Relaxed structures from a DFT study of Ni at the coincidence interface of Cu(111) with C-terminated 3C-SiC(-1-1-1)

They can include metastable forms and reference structures, such as a clean host or a free molecule. Learned potentials proposed many of the starting structures, and made any amorphous part.

A periodic cell (C36Cu90NiSi36), relaxed in r2SCAN with the first 31 atoms held:
163
Lattice="8.8487 2.1895 0 -6.3205 6.5684 0 0 0 24.6943" pbc="T T T"
C 0.001 0.001 20.831
C 5.888 1.471 20.833
C -2.095 2.19 20.832
C 0.859 2.926 20.833
C 3.794 3.65 20.831
C -1.263 5.11 20.837
C 1.683 5.849 20.832
C 4.634 6.554 20.833
C -3.376 7.291 20.832
Si -0.4 1.711 21.481
Si 2.542 2.426 21.503
Si 5.48 3.178 21.503
Si -2.523 3.886 21.495
Si 0.427 4.63 21.495
Si 3.36 5.346 21.503
Si -4.638 6.063 21.481
Si -1.692 6.813 21.495
Si 1.25 7.556 21.481
Cu 0.001 0.001 23.526
Cu -1.202 2.199 23.702
Cu 1.297 2.203 23.661
Cu 3.759 2.185 23.695
Cu 6.296 2.212 23.661
Cu 2.542 4.413 23.695
Cu 5.08 4.353 23.695
Cu -3.814 6.512 23.702
Cu 3.789 6.536 23.661
Cu 1.228 6.618 23.702
Cu -2.509 4.327 23.794
Cu 0.038 4.422 23.794
Cu -1.317 6.581 23.794
Cu 0.017 1.462 1.056
Cu 2.539 1.456 1.093
Cu 5.059 1.491 1.113
Cu 1.282 3.646 1.113
Cu -1.25 3.657 1.124
Cu 3.793 3.659 1.112
Cu 6.326 3.675 1.094
Cu -5.071 5.837 1.054
Cu -2.536 5.838 1.124
Cu 2.512 5.845 1.094
Cu 5.038 5.84 1.115
Cu -0.003 5.86 1.123
Cu 1.262 8.056 1.053
Cu 1.268 0.738 3.138
Cu 7.592 2.939 3.137
Cu 2.525 7.318 3.138
Cu -2.529 2.939 3.17
Cu 0.011 2.924 3.16
Cu 2.54 2.925 3.168
Cu 5.064 2.949 3.168
Cu -3.802 5.123 3.163
Cu -1.26 5.124 3.177
Cu 1.266 5.118 3.168
Cu 3.782 5.124 3.17
Cu -2.519 7.316 3.168
Cu 0.008 7.326 3.159
Cu 0.006 0.023 5.209
Cu -1.262 2.21 5.22
Cu 1.274 2.203 5.223
Cu 3.808 2.212 5.231
Cu 6.33 2.219 5.219
Cu -2.53 4.406 5.228
Cu 0.004 4.39 5.231
Cu 2.529 4.391 5.233
Cu 5.053 4.409 5.232
Cu -3.785 6.595 5.221
Cu -1.251 6.591 5.226
Cu 1.271 6.587 5.219
Cu 3.788 6.593 5.222
Cu 0.001 1.486 7.274
Cu 2.544 1.498 7.294
Cu 5.078 1.488 7.29
Cu -1.271 3.677 7.292
Cu 1.27 3.662 7.298
Cu 3.797 3.674 7.301
Cu 6.318 3.682 7.289
Cu -5.049 5.876 7.274
Cu -2.515 5.88 7.29
Cu 0.015 5.854 7.291
Cu 2.534 5.856 7.287
Cu 5.053 5.877 7.294
Cu 1.277 8.052 7.271
Cu 1.279 0.79 9.339
Cu -0.015 2.944 9.341
Cu 7.583 2.945 9.334
Ni 2.538 2.952 9.341
Cu -3.778 5.18 9.345
Cu 0.038 7.31 9.342
Cu 2.555 7.327 9.335
Cu -2.551 2.969 9.364
Cu 5.057 2.959 9.364
Cu 1.281 5.096 9.36
Cu 3.793 5.13 9.366
Cu -1.258 5.15 9.359
Cu -2.498 7.367 9.359
Cu 0.016 0.034 11.348
Cu 6.325 2.121 11.388
Cu -1.361 2.189 11.383
Cu 1.196 2.315 11.371
Cu -0.055 4.396 11.435
Cu -2.515 4.485 11.442
Cu 1.357 6.524 11.379
Cu -1.204 6.59 11.442
Cu 3.905 6.649 11.387
Cu -3.755 6.73 11.382
Cu 3.772 2.266 11.454
Cu 2.556 4.428 11.463
Cu 5.064 4.394 11.492
C 3.798 3.646 13.234
C -1.259 5.106 13.231
C 2.962 0.74 13.289
C 0.831 2.92 13.283
C -4.194 4.385 13.283
C 6.728 4.373 13.282
C 1.701 5.818 13.274
C -6.316 6.564 13.328
C -0.415 8.005 13.275
Si -0.426 1.695 13.876
Si 2.523 2.436 13.869
Si 5.479 3.144 13.871
Si -2.52 3.886 13.89
Si 0.427 4.62 13.889
Si 3.388 5.353 13.871
Si -4.628 6.088 13.878
Si -1.686 6.807 13.892
Si 1.276 7.53 13.874
C -0.424 1.704 15.79
C 2.531 2.437 15.78
C 5.477 3.156 15.779
C -2.521 3.894 15.79
C 0.42 4.622 15.789
C 3.38 5.348 15.779
C -4.626 6.082 15.791
C -1.68 6.805 15.791
C 1.267 7.532 15.788
Si 1.265 1.217 16.405
Si 4.213 1.943 16.408
Si 7.166 2.67 16.405
Si -0.839 3.403 16.418
Si 2.111 4.137 16.408
Si 5.062 4.861 16.408
Si -2.947 5.593 16.418
Si 0.004 6.323 16.418
Si 2.956 7.053 16.406
C 1.267 1.217 18.306
C 4.211 1.944 18.307
C 7.165 2.674 18.305
C -0.836 3.407 18.313
C 2.11 4.139 18.307
C 5.063 4.861 18.306
C -2.947 5.59 18.313
C -0.001 6.327 18.313
C 2.953 7.053 18.305
Si 5.897 1.463 18.935
Si -2.098 2.189 18.935
Si 0.851 2.92 18.935
Si 3.795 3.648 18.934
Si -1.262 5.108 18.944
Si 1.685 5.843 18.935
Si -6.318 6.568 18.925
Si 4.636 6.562 18.935
Si -3.372 7.292 18.935

A periodic cell (C36Cu90NiSi36, net moment 0.6 μB), relaxed in r2SCAN with the first 31 atoms held:
163
Lattice="8.8487 2.1895 0 -6.3205 6.5684 0 0 0 24.6943" pbc="T T T"
C 0.001 0.001 20.831
C 5.888 1.471 20.833
C -2.095 2.19 20.832
C 0.859 2.926 20.833
C 3.794 3.65 20.831
C -1.263 5.11 20.837
C 1.683 5.849 20.832
C 4.634 6.554 20.833
C -3.376 7.291 20.832
Si -0.4 1.711 21.481
Si 2.542 2.426 21.503
Si 5.48 3.178 21.503
Si -2.523 3.886 21.495
Si 0.427 4.63 21.495
Si 3.36 5.346 21.503
Si -4.638 6.063 21.481
Si -1.692 6.813 21.495
Si 1.25 7.556 21.481
Cu 0.001 0.001 23.526
Cu -1.202 2.199 23.702
Cu 1.297 2.203 23.661
Cu 3.759 2.185 23.695
Cu 6.296 2.212 23.661
Cu 2.542 4.413 23.695
Cu 5.08 4.353 23.695
Cu -3.814 6.512 23.702
Cu 3.789 6.536 23.661
Cu 1.228 6.618 23.702
Cu -2.509 4.327 23.794
Cu 0.038 4.422 23.794
Cu -1.317 6.581 23.794
Cu 2.55 1.446 1.094
Cu 0.028 1.452 1.054
Cu 5.07 1.48 1.114
Cu -1.24 3.646 1.124
Cu 1.293 3.636 1.112
Cu 3.804 3.649 1.112
Cu 6.338 3.664 1.093
Cu -5.059 5.826 1.056
Cu -2.525 5.827 1.124
Cu 2.524 5.835 1.094
Cu 5.048 5.829 1.115
Cu 0.008 5.851 1.123
Cu 1.274 8.046 1.055
Cu 1.29 0.72 3.139
Cu 7.614 2.92 3.138
Cu 2.546 7.298 3.14
Cu -2.508 2.92 3.169
Cu 0.033 2.905 3.16
Cu 2.561 2.906 3.169
Cu 5.086 2.93 3.168
Cu -3.78 5.103 3.164
Cu -1.238 5.105 3.177
Cu 1.286 5.1 3.169
Cu 3.802 5.104 3.171
Cu -2.497 7.296 3.169
Cu 0.029 7.308 3.161
Cu -1.23 2.184 5.221
Cu 1.306 2.176 5.224
Cu 3.841 2.183 5.23
Cu 6.363 2.192 5.22
Cu -2.496 4.376 5.229
Cu 0.035 4.364 5.232
Cu 2.559 4.364 5.236
Cu 5.085 4.381 5.231
Cu -6.284 6.564 5.211
Cu -3.753 6.564 5.22
Cu -1.218 6.563 5.228
Cu 1.301 6.56 5.222
Cu 3.819 6.563 5.224
Cu 0.042 1.454 7.28
Cu 2.588 1.452 7.286
Cu 5.122 1.452 7.292
Cu -1.226 3.642 7.303
Cu 1.306 3.627 7.301
Cu 3.839 3.638 7.298
Cu 6.36 3.648 7.287
Cu -5.007 5.836 7.272
Cu -2.467 5.837 7.291
Cu 0.058 5.817 7.299
Cu 2.572 5.818 7.292
Cu 5.095 5.84 7.29
Cu 1.319 8.018 7.276
Cu 1.319 0.729 9.333
Cu 7.631 2.908 9.338
Cu -3.72 5.136 9.339
Cu 0.095 7.269 9.346
Cu 2.603 7.282 9.34
Cu -2.504 2.927 9.359
Cu 0.029 2.908 9.371
Cu 2.59 2.897 9.364
Cu 5.118 2.914 9.365
Cu -1.184 5.098 9.383
Cu 1.327 5.052 9.383
Cu 3.85 5.101 9.363
Cu -2.433 7.307 9.359
Cu 6.38 2.085 11.39
Cu -1.3 2.175 11.388
Cu 1.248 2.224 11.381
Cu -2.439 4.442 11.424
Cu -1.121 6.527 11.434
Cu 1.421 6.463 11.386
Cu -6.27 6.555 11.35
Cu 3.969 6.607 11.38
Cu -3.703 6.673 11.378
Cu 3.85 2.19 11.482
Ni 0.051 4.333 11.54
Cu 2.638 4.356 11.463
Cu 5.131 4.352 11.485
C 3.789 3.655 13.231
C -1.253 5.102 13.219
C -0.003 0.009 13.329
C 2.953 0.751 13.281
C 0.809 2.945 13.26
C -4.201 4.396 13.29
C 6.716 4.38 13.274
C 1.69 5.83 13.296
C -0.423 8.017 13.276
Si -0.439 1.708 13.875
Si 2.509 2.452 13.86
Si 5.47 3.152 13.872
Si -2.525 3.893 13.887
Si 0.422 4.636 13.912
Si 3.383 5.362 13.873
Si -4.637 6.098 13.878
Si -1.689 6.812 13.879
Si 1.267 7.545 13.879
C -0.431 1.713 15.787
C 2.52 2.444 15.772
C 5.47 3.163 15.778
C -2.526 3.899 15.788
C 0.414 4.628 15.802
C 3.373 5.354 15.781
C -4.632 6.09 15.79
C -1.686 6.808 15.783
C 1.26 7.54 15.791
Si 1.258 1.223 16.404
Si 4.205 1.947 16.401
Si 7.159 2.678 16.406
Si -0.846 3.409 16.422
Si 2.107 4.143 16.412
Si 5.057 4.867 16.408
Si -2.953 5.598 16.416
Si -0.003 6.332 16.421
Si 2.95 7.06 16.407
C 1.263 1.221 18.304
C 4.207 1.947 18.302
C 7.161 2.679 18.305
C -0.84 3.41 18.315
C 2.108 4.143 18.308
C 5.059 4.865 18.306
C -2.951 5.594 18.312
C -0.005 6.331 18.314
C 2.95 7.057 18.306
Si -0.001 0.003 18.926
Si 5.893 1.467 18.935
Si -2.102 2.192 18.936
Si 0.848 2.923 18.936
Si 3.792 3.651 18.934
Si -1.265 5.111 18.944
Si 1.682 5.846 18.936
Si 4.633 6.565 18.935
Si -3.375 7.295 18.934

A periodic cell (C36Cu90NiSi36, net moment 0.7 μB), relaxed in r2SCAN with the first 31 atoms held:
163
Lattice="8.8487 2.1895 0 -6.3205 6.5684 0 0 0 24.6943" pbc="T T T"
C 0.001 0.001 20.831
C 5.888 1.471 20.833
C -2.095 2.19 20.832
C 0.859 2.926 20.833
C 3.794 3.65 20.831
C -1.263 5.11 20.837
C 1.683 5.849 20.832
C 4.634 6.554 20.833
C -3.376 7.291 20.832
Si -0.4 1.711 21.481
Si 2.542 2.426 21.503
Si 5.48 3.178 21.503
Si -2.523 3.886 21.495
Si 0.427 4.63 21.495
Si 3.36 5.346 21.503
Si -4.638 6.063 21.481
Si -1.692 6.813 21.495
Si 1.25 7.556 21.481
Cu 0.001 0.001 23.526
Cu -1.202 2.199 23.702
Cu 1.297 2.203 23.661
Cu 3.759 2.185 23.695
Cu 6.296 2.212 23.661
Cu 2.542 4.413 23.695
Cu 5.08 4.353 23.695
Cu -3.814 6.512 23.702
Cu 3.789 6.536 23.661
Cu 1.228 6.618 23.702
Cu -2.509 4.327 23.794
Cu 0.038 4.422 23.794
Cu -1.317 6.581 23.794
Cu 0.019 1.448 1.054
Cu 2.541 1.443 1.094
Cu 5.061 1.477 1.115
Cu -1.249 3.642 1.124
Cu 1.283 3.632 1.113
Cu 3.794 3.645 1.112
Cu 6.328 3.66 1.094
Cu -5.069 5.823 1.053
Cu -2.534 5.825 1.124
Cu -0.002 5.847 1.125
Cu 2.514 5.831 1.093
Cu 5.04 5.826 1.115
Cu 1.264 8.042 1.055
Cu 1.271 0.712 3.138
Cu 7.596 2.913 3.138
Cu 2.528 7.291 3.137
Cu -2.526 2.912 3.17
Cu 0.014 2.898 3.161
Cu 2.543 2.898 3.17
Cu 5.067 2.923 3.17
Cu -3.798 5.097 3.161
Cu -1.256 5.098 3.178
Cu 1.269 5.092 3.169
Cu 3.785 5.097 3.171
Cu -2.515 7.29 3.17
Cu 0.011 7.301 3.161
Cu -1.258 2.171 5.221
Cu 1.28 2.163 5.224
Cu 3.813 2.174 5.234
Cu 6.333 2.181 5.222
Cu -2.524 4.367 5.226
Cu 0.01 4.352 5.232
Cu 2.534 4.352 5.235
Cu 5.058 4.371 5.234
Cu 1.276 6.55 5.22
Cu -3.78 6.556 5.221
Cu -1.245 6.555 5.228
Cu 3.793 6.555 5.22
Cu 2.537 8.742 5.208
Cu 0.006 1.435 7.275
Cu 2.554 1.442 7.297
Cu 5.083 1.439 7.301
Cu -1.263 3.626 7.291
Cu 1.278 3.608 7.302
Cu 3.804 3.624 7.307
Cu 6.321 3.631 7.293
Cu -5.042 5.826 7.271
Cu -2.505 5.829 7.29
Cu 0.022 5.803 7.29
Cu 2.542 5.806 7.286
Cu 5.061 5.828 7.291
Cu 1.281 8.003 7.272
Cu 1.276 0.72 9.336
Cu -0.015 2.878 9.349
Cu 7.584 2.884 9.337
Cu -3.768 5.12 9.339
Cu 0.048 7.247 9.344
Cu 2.56 7.271 9.334
Cu -2.544 2.907 9.36
Cu 2.562 2.881 9.399
Cu 5.066 2.891 9.388
Cu 1.288 5.043 9.359
Cu -1.243 5.079 9.357
Cu 3.807 5.085 9.363
Cu -2.478 7.295 9.379
Cu 2.533 8.741 11.347
Cu -1.358 2.131 11.386
Cu 6.307 2.052 11.389
Cu 1.203 2.235 11.398
Cu -0.038 4.321 11.444
Cu -2.514 4.407 11.437
Cu -1.208 6.5 11.433
Cu 1.365 6.462 11.376
Cu -3.765 6.645 11.373
Cu 3.907 6.593 11.381
Cu 5.068 4.319 11.467
Cu 2.578 4.364 11.467
Ni 3.769 2.164 11.578
C 3.796 3.642 13.227
C -1.262 5.119 13.231
C 0.004 0.013 13.326
C 2.971 0.772 13.263
C 0.823 2.936 13.285
C -4.195 4.4 13.278
C 6.725 4.387 13.283
C 1.697 5.832 13.282
C -0.417 8.022 13.288
Si -0.431 1.709 13.881
Si 2.512 2.454 13.88
Si 5.48 3.158 13.879
Si -2.522 3.899 13.892
Si 0.422 4.637 13.893
Si 3.386 5.362 13.861
Si -4.627 6.107 13.864
Si -1.684 6.82 13.891
Si 1.278 7.544 13.873
C -0.425 1.713 15.792
C 2.529 2.445 15.785
C 5.476 3.166 15.784
C -2.522 3.903 15.791
C 0.419 4.631 15.792
C 3.381 5.354 15.772
C -4.622 6.095 15.78
C -1.682 6.814 15.79
C 1.267 7.542 15.787
Si 1.264 1.224 16.407
Si 4.213 1.951 16.41
Si 7.165 2.679 16.408
Si -0.84 3.412 16.42
Si 2.11 4.147 16.409
Si 5.062 4.869 16.409
Si -2.947 5.602 16.418
Si 0.003 6.333 16.418
Si 2.958 7.063 16.398
C 1.266 1.221 18.306
C 4.211 1.948 18.308
C 7.164 2.679 18.306
C -0.837 3.412 18.314
C 2.111 4.145 18.307
C 5.062 4.866 18.307
C -2.948 5.595 18.312
C -0.001 6.332 18.313
C 2.954 7.058 18.3
Si 0.002 0.003 18.925
Si 5.897 1.468 18.936
Si -2.099 2.193 18.936
Si 0.851 2.924 18.936
Si 3.795 3.653 18.935
Si -1.262 5.113 18.944
Si 1.685 5.848 18.934
Si 4.635 6.567 18.935
Si -3.372 7.297 18.936

A periodic cell (C36Cu90NiSi36), relaxed in r2SCAN with the first 31 atoms held:
163
Lattice="8.8487 2.1895 0 -6.3205 6.5684 0 0 0 24.6943" pbc="T T T"
C 0.001 0.001 20.831
C 5.888 1.471 20.833
C -2.095 2.19 20.832
C 0.859 2.926 20.833
C 3.794 3.65 20.831
C -1.263 5.11 20.837
C 1.683 5.849 20.832
C 4.634 6.554 20.833
C -3.376 7.291 20.832
Si -0.4 1.711 21.481
Si 2.542 2.426 21.503
Si 5.48 3.178 21.503
Si -2.523 3.886 21.495
Si 0.427 4.63 21.495
Si 3.36 5.346 21.503
Si -4.638 6.063 21.481
Si -1.692 6.813 21.495
Si 1.25 7.556 21.481
Cu 0.001 0.001 23.526
Cu -1.202 2.199 23.702
Cu 1.297 2.203 23.661
Cu 3.759 2.185 23.695
Cu 6.296 2.212 23.661
Cu 2.542 4.413 23.695
Cu 5.08 4.353 23.695
Cu -3.814 6.512 23.702
Cu 3.789 6.536 23.661
Cu 1.228 6.618 23.702
Cu -2.509 4.327 23.794
Cu 0.038 4.422 23.794
Cu -1.317 6.581 23.794
Cu 0.025 1.446 1.054
Cu 2.546 1.441 1.095
Cu 5.066 1.476 1.114
Cu -1.243 3.64 1.123
Cu 1.289 3.631 1.112
Cu 3.8 3.643 1.113
Cu 6.334 3.659 1.095
Cu -5.063 5.821 1.056
Cu -2.529 5.823 1.125
Cu 0.004 5.846 1.124
Cu 2.52 5.829 1.094
Cu 5.045 5.824 1.113
Cu 1.27 8.041 1.055
Cu 1.282 0.71 3.14
Cu 7.607 2.91 3.138
Cu 2.539 7.288 3.139
Cu -2.515 2.91 3.169
Cu 0.026 2.895 3.159
Cu 2.554 2.896 3.169
Cu 5.079 2.919 3.171
Cu -3.787 5.093 3.162
Cu -1.246 5.094 3.176
Cu 1.28 5.089 3.17
Cu 3.796 5.093 3.171
Cu -2.504 7.287 3.171
Cu 0.022 7.298 3.161
Cu -1.241 2.168 5.219
Cu 1.295 2.162 5.226
Cu 3.828 2.169 5.232
Cu 6.353 2.175 5.223
Cu 0.025 4.348 5.23
Cu 2.55 4.349 5.235
Cu -2.509 4.363 5.228
Cu 5.076 4.365 5.233
Cu -6.295 6.547 5.21
Cu -3.765 6.549 5.219
Cu -1.228 6.547 5.228
Cu 1.291 6.545 5.223
Cu 3.808 6.549 5.224
Cu 0.029 1.429 7.275
Cu 2.572 1.433 7.289
Cu 5.105 1.431 7.293
Cu -1.242 3.62 7.291
Cu 1.295 3.612 7.303
Cu 3.827 3.619 7.301
Cu 6.347 3.626 7.291
Cu -5.021 5.817 7.276
Cu -2.484 5.821 7.29
Cu 0.045 5.796 7.298
Cu 2.561 5.8 7.294
Cu 5.082 5.822 7.292
Cu 1.305 7.996 7.279
Cu 1.302 0.707 9.341
Cu 0.01 2.871 9.345
Cu 7.614 2.875 9.339
Cu -3.741 5.112 9.346
Cu 0.076 7.238 9.348
Cu 2.583 7.257 9.343
Cu -2.517 2.901 9.363
Cu 2.572 2.874 9.365
Cu 5.101 2.885 9.37
Cu 1.319 5.05 9.388
Cu -1.218 5.072 9.36
Cu 3.838 5.075 9.362
Cu -2.451 7.283 9.366
Cu 6.357 2.029 11.389
Cu -1.326 2.123 11.386
Cu 1.217 2.202 11.394
Cu 0.026 4.313 11.438
Cu -2.475 4.408 11.439
Cu -1.144 6.481 11.444
Ni 1.417 6.459 11.402
Cu -3.723 6.642 11.386
Cu 3.925 6.576 11.386
Cu 2.555 8.705 11.358
Cu 3.823 2.161 11.492
Cu 2.624 4.345 11.458
Cu 5.109 4.316 11.481
C 3.791 3.658 13.231
C -1.265 5.117 13.231
C 0 0.012 13.335
C 2.957 0.755 13.28
C 0.825 2.937 13.273
C -4.197 4.4 13.286
C 6.722 4.388 13.277
C 1.691 5.844 13.27
C -0.422 8.021 13.287
Si -0.432 1.713 13.878
Si 2.516 2.451 13.87
Si 5.474 3.16 13.873
Si -2.525 3.899 13.893
Si 0.422 4.639 13.885
Si 3.38 5.368 13.863
Si -4.632 6.101 13.878
Si -1.691 6.818 13.889
Si 1.269 7.547 13.878
C -0.428 1.715 15.79
C 2.526 2.446 15.778
C 5.472 3.167 15.78
C -2.524 3.903 15.791
C 0.418 4.632 15.787
C 3.374 5.358 15.776
C -4.629 6.093 15.791
C -1.685 6.814 15.79
C 1.263 7.544 15.792
Si 1.261 1.226 16.406
Si 4.209 1.952 16.407
Si 7.162 2.681 16.407
Si -0.842 3.414 16.418
Si 2.107 4.146 16.407
Si 5.058 4.871 16.407
Si -2.95 5.602 16.419
Si 0 6.334 16.418
Si 2.951 7.064 16.405
C 1.264 1.222 18.305
C 4.209 1.949 18.306
C 7.162 2.681 18.306
C -0.838 3.413 18.312
C 2.108 4.145 18.305
C 5.06 4.867 18.305
C -2.95 5.596 18.313
C -0.003 6.332 18.313
C 2.951 7.059 18.305
Si 0 0.004 18.926
Si 2.947 0.729 18.935
Si 5.895 1.468 18.935
Si -2.101 2.194 18.935
Si 0.849 2.925 18.935
Si 3.793 3.653 18.934
Si -1.264 5.113 18.944
Si 1.683 5.848 18.935
Si 4.634 6.567 18.935

A slab (C36Cu91NiSi36, net moment 7.5 μB), relaxed in r2SCAN with the first 31 atoms held:
164
Lattice="8.8487 2.1895 0 -6.3205 6.5684 0 0 0 35.66" pbc="T T F"
C 0.001 0 13.914
C 5.888 1.47 13.917
C -2.095 2.189 13.915
C 0.859 2.925 13.917
C 3.794 3.649 13.915
C -1.263 5.109 13.92
C 1.683 5.848 13.915
C 4.634 6.553 13.917
C -3.376 7.29 13.915
Si -0.4 1.71 14.564
Si 2.542 2.425 14.586
Si 5.479 3.177 14.586
Si -2.523 3.885 14.578
Si 0.427 4.629 14.578
Si 3.36 5.345 14.586
Si -4.638 6.062 14.564
Si -1.692 6.812 14.578
Si 1.25 7.555 14.564
Cu 0.001 0 16.609
Cu 1.297 2.202 16.744
Cu 6.296 2.211 16.744
Cu 3.789 6.535 16.744
Cu -1.202 2.198 16.786
Cu 3.759 2.184 16.779
Cu 2.542 4.412 16.779
Cu 5.08 4.352 16.779
Cu -3.814 6.511 16.786
Cu 1.227 6.617 16.786
Cu -2.509 4.326 16.877
Cu 0.038 4.421 16.877
Cu -1.317 6.58 16.877
Ni 5.058 4.865 5.128
C 3.85 3.703 6.35
C 6.669 4.4 6.35
C 4.656 6.493 6.35
C 0.843 2.922 6.471
C -3.366 7.298 6.471
C 2.528 8.756 6.471
C 5.897 1.471 6.552
C -1.271 5.1 6.553
C 1.7 5.835 6.552
Si -0.48 1.72 6.83
Si 2.575 2.477 6.83
Si -4.618 6.021 6.83
Si 0.424 4.619 6.948
Si -1.688 6.812 6.948
Si 1.268 7.544 6.947
Si 5.474 3.181 7.01
Si -2.54 3.878 7.011
Si 3.392 5.347 7.01
C -0.433 1.707 8.822
C 2.539 2.444 8.823
C -4.63 6.068 8.822
C 5.478 3.163 8.916
C -2.527 3.89 8.917
C 0.424 4.621 8.894
C 3.376 5.352 8.916
C -1.688 6.812 8.893
C 1.268 7.543 8.892
Si 1.266 1.216 9.415
Si 4.206 1.95 9.489
Si 7.169 2.684 9.487
Si -0.84 3.397 9.489
Si 2.113 4.129 9.489
Si 5.059 4.864 9.524
Si -2.957 5.593 9.489
Si 0 6.326 9.495
Si 2.959 7.059 9.487
C 1.266 1.216 11.356
C 4.206 1.945 11.396
C 7.17 2.679 11.394
C -0.834 3.402 11.396
C 2.11 4.134 11.396
C 5.061 4.863 11.417
C -2.954 5.594 11.396
C -0.001 6.329 11.398
C 2.953 7.06 11.394
Si 0.006 0.005 11.999
Si 5.897 1.466 12.011
Si -2.097 2.19 12.019
Si 0.852 2.914 12.007
Si 3.792 3.647 12.02
Si -1.264 5.107 12.017
Si 1.686 5.843 12.011
Si 4.634 6.566 12.019
Si -3.378 7.295 12.007
Cu 0.017 1.45 18.831
Cu -5.07 5.825 18.831
Cu 1.263 8.043 18.831
Cu 2.539 1.445 18.869
Cu 5.059 1.476 18.89
Cu -1.25 3.643 18.9
Cu 1.282 3.635 18.889
Cu 3.793 3.646 18.887
Cu 6.326 3.659 18.869
Cu -2.536 5.825 18.9
Cu -0.003 5.848 18.901
Cu 2.515 5.834 18.87
Cu 5.039 5.826 18.889
Cu 1.262 0.717 20.914
Cu -2.532 2.915 20.943
Cu 0.008 2.904 20.936
Cu 2.535 2.904 20.944
Cu 5.059 2.922 20.944
Cu 7.589 2.916 20.916
Cu -3.807 5.099 20.935
Cu 1.263 5.099 20.945
Cu 3.781 5.1 20.943
Cu -2.527 7.292 20.944
Cu 0.002 7.303 20.938
Cu 2.521 7.296 20.915
Cu -1.265 5.102 20.952
Cu -1.267 2.177 22.995
Cu 1.262 2.171 22.996
Cu 3.793 2.177 23.004
Cu 6.321 2.183 22.997
Cu -2.538 4.369 23
Cu -0.005 4.364 23
Cu 2.52 4.362 23.004
Cu 5.049 4.371 23.004
Cu -3.8 6.556 22.995
Cu -1.266 6.559 23
Cu 1.259 6.558 22.995
Cu 3.779 6.557 22.996
Cu 2.523 8.746 22.99
Cu -0.008 1.446 25.062
Cu 2.522 1.446 25.064
Cu 5.052 1.447 25.064
Cu -1.274 3.636 25.063
Cu 1.254 3.633 25.064
Cu 3.784 3.636 25.065
Cu 6.312 3.638 25.063
Cu -5.065 5.826 25.061
Cu -2.536 5.828 25.064
Cu -0.008 5.825 25.063
Cu 2.518 5.825 25.063
Cu 5.046 5.829 25.063
Cu 1.257 8.016 25.062
Cu 1.254 0.71 27.119
Cu -2.542 2.901 27.12
Cu -0.014 2.898 27.12
Cu 2.516 2.9 27.12
Cu 5.045 2.9 27.12
Cu 7.573 2.9 27.119
Cu -3.803 5.091 27.12
Cu -1.275 5.088 27.121
Cu 1.252 5.087 27.121
Cu 3.781 5.091 27.12
Cu -2.537 7.28 27.121
Cu -0.009 7.278 27.121
Cu 2.517 7.279 27.119
Cu -1.278 2.168 29.162
Cu 1.251 2.169 29.162
Cu 3.78 2.168 29.162
Cu 6.308 2.167 29.161
Cu -2.54 4.358 29.163
Cu -0.012 4.357 29.164
Cu 2.516 4.358 29.163
Cu 5.044 4.357 29.162
Cu -3.803 6.549 29.162
Cu -1.275 6.546 29.163
Cu 1.253 6.546 29.163
Cu 3.781 6.548 29.162
Cu 2.516 8.737 29.161
